Compound & Method & Work of separation [J/m²] & Shortest distance across [Å] & Contact potential [eV] \\
\hline
ThSe(100) deposited on Al(100) & r²SCAN+rVV10 & 1.33 & 2.86 & -1.71 \\